Computed values

orthorhombic TaPt6Pb [Amm2], (100) in-plane biaxial strain of +0.5% / PET-MAD-S 1.6 (machine-learned potential) / atomic volume: 16.7 Å3/atom
cubic NaAg3SnTe4 [P-43m] / SevenNet-l3i5 (machine-learned potential) / atomic volume: 35.7 Å3/atom
tetragonal HfTiRh6 [P4/mmm], (001) in-plane biaxial strain of -1.2% / r2SCAN / atomic volume: 14.3 Å3/atom
monoclinic C14H8Se2 [P2_1/c], (100) in-plane biaxial strain of +1% / GW (G0W0@r2SCAN) / calculated direct band gap: 4.205 eV
monoclinic RbLiH2Br2Cl2 [C2] / HSE06 / calculated energy band gap: 5.65 eV
tetragonal Hf5Se4 [I4/m], using the Ti5Se4 cell parameters / r2SCAN / D(E) averaged from about 0.2 eV below to about 0.2 eV above E_F: 0.445 states/eV per atom
tetragonal Cs3TaSe4 [I-42m] / PET-OMat-S (machine-learned potential) / atomic volume: 52.3 Å3/atom
In3Al4P4As3 [R3m], at 6 GPa / HSE06 / calculated direct band gap: 1.909 eV
orthorhombic WTi2Si3 [Amm2] / r2SCAN / D(E) averaged from about 0.2 eV below to about 0.2 eV above E_F: 0.416 states/eV per atom
monoclinic AgPd5 [C2/m] / r2SCAN / theoretical density: 11.55 g/cm^3 / average nearest-neighbor distance: 2.768 Å / a: 4.838 Å / unit-cell edge length b: 8.346 Å / c: 4.846 Å / lattice parameter β (conventional cell): 109.9 deg
CoAu3In2 [Cm] / r2SCAN / D(E) averaged from about 0.4 eV below to about 0.4 eV above E_F: 0.392 states/eV per atom / spin polarization near the Fermi level: -17.72 % / maximum local spin moment: 1.736 μB
rhombohedral CS14 [R-3m], at p = 1.5 GPa / HSE06+D3 (remark: without LO-TO splitting) / maximum zone-center phonon frequency (no LO-TO splitting): 1566 cm⁻¹